DFT results

Within optB88-vdW, Ga at the Al position (Ga_Al) (site 1 of 5) in intermetallic Sr2AuAl7 in P4mm (1 in 28) (remark: doubtful: it includes the strain energy of another functional's geometry) is found to have a substitution energy of -0.12 eV. Within r2SCAN+rVV10, Ag at the Cu position (Ag_Cu) in intermetallic Ca3Ni4Cu4 in I-42m (1 in 12) is found to have a substitution energy of 0.09 eV. Rb2KTa2NbO9 in P3m1 was studied in DFT (PBEsol), where its static permittivity equals 72.1. Within DFT (PBEsol), a neutral Nb vacancy in HfTa2Nb2C5 in R-3m (40-atom cell, from the pure elements) is found to have a defect formation energy of 6.03 eV. Se at the Sc position (Se_Sc) in cubic scandium nitride (1 in 27) was studied in optPBE-vdW (remark: doubtful: it includes the strain energy of another functional's geometry), where its substitution energy equals 7.66 eV. A sheet of 2H-CdI2 in P-3m1 (3 layers) was studied in r2SCAN+rVV10, where its mean distance to the nearest neighbour equals 3.001 Å, its height between the outermost atoms equals 17.35 Å and its mean spacing of the layers equals 6.946 Å. Within DFT (PBEsol), a (11-20) film of Mg2InN (about 8 Å thick (on the ordered crystal's own axes), with Al for the outermost In) is found to have a calculated band gap of 0.00 eV. A (100) slab of Rb2CuAuCl2Br4 in I4/mmm (11.1 Å film) was studied in DFT (PBEsol), where its surface energy equals 0.13 J/m². intermetallic Pt3AuZn2 in P4/mmm was studied in r2SCAN meta-GGA, where its density of states within about 0.2 eV of the Fermi level equals 0.301 states/eV per atom. Within r2SCAN meta-GGA, a neutral Ru vacancy (V_Ru) in intermetallic Ru2CuZn9 in P4/mmm (48-atom cell) is found to have a mean outward shift of the defect site's first shell of neighbours of -0.005 Å and a largest shift of a host atom of 0.125 Å. Within HSE06 hybrid DFT, a (100) slab of intermetallic MgZr2In in I4/mmm (4.4 Å film) is found to have a calculated band gap of 0.00 eV. Within r2SCAN+SOC, the (10-10) surface of Sc3AsS2 in P-3m1 (9.6 Å film) is found to have a work function of 3.62 eV. Within PET-OMat-S (machine-learned potential), Hf2Zr3TiIn2 in Fmmm is found to have a bulk modulus of 89 GPa. Sr2ZrAlO6 (strontium zirconium aluminum oxide) in Fm-3m was studied in WC, where its density of states within about 0.4 eV of the Fermi level equals 0.475 states/eV per atom. C at the Ge position (C_Ge) in ordered Ge0.125Si0.875 in P2/c (1 in 4) was studied in DFT (PBEsol) (remark: doubtful: the k-points may have missed a band edge, or a crossing of bands), where its calculated widest gap near the Fermi level equals 0.433 eV and its calculated gap between filled and empty levels equals 0.433 eV. A neutral Cd vacancy (V_Cd) (site 4 of 4) in ordered Cd0.5Zn0.5S0.125Se0.875 in P3m1 (48-atom cell) was studied in r2SCAN meta-GGA, where its mean outward shift of the defect site's first shell of neighbours equals -0.281 Å and its largest shift of a host atom equals 0.289 Å.